Simulation summary

| Compound | Theory | Remark | Ta-Br bond distance, center to ligand [Å] | IAO charge on the central Ta [e] | Central-atom Ta charge from Bader charge analysis [e] |
|---|---|---|---|---|---|
| gaseous TaBr2 | PBE0-D3(BJ) | a ground state's spin is unsure | 2.422 | 0.65 | 1.19 |